[r2SCAN+rVV10] bare Ru(0001), tricarbonyl(2,3-dimethylbutadiene)ruthenium adsorbed on a full inhibitor layer of 3-hexyne (bound by hexyne → C6H9* + ½ H2; 3.2 per nm²), less one molecule per cell,, 1.57 nm² cell (remark: the adsorbed precursor has a lower state, perhaps behind a barrier): shortest distance from the molecule's H to an inhibitor's H = 2.18 Å, height of the precursor's Ru above the undisturbed layer's top heavy atom = 3.2 Å, net Bader charge of the adsorbed molecule = -0.02 e
[r2SCAN+rVV10] bare TiN(100), bis(cyclopentadienyl)ruthenium adsorbed on a full inhibitor layer of butylphosphonic acid (bound by BuPO3H2 → PC4H10O3* + ½ H2; 5.6 per nm²), 1.78 nm² cell (remark: its electronic state is in doubt): shortest distance from the molecule's H to an inhibitor's H = 2.25 Å, height of the precursor's Ru above the undisturbed layer's top heavy atom = 3.5 Å, net Bader charge of the adsorbed molecule = 0.01 e